Computed values

According to r2SCAN on r2SCAN+rVV10 geometries, a surface Mo atom (bonded to O and 10 Mo, and to 2 C of the adsorbate; 0.9 Å below the adsorbate-free surface's top heavy atom) beside intact adsorbed tricarbonyl(1,3-cyclohexadiene)ruthenium on Mo(110), with half a layer of O in threefold hollows (2×1) (coverage 0.89 per nm²) (remark: at best metastable, as a reacted form is lower) has a Bader charge of Mo (ground state) of 0.77 e and a Bader charge of Mo (with the core hole, counting its charge) of 0.30 e.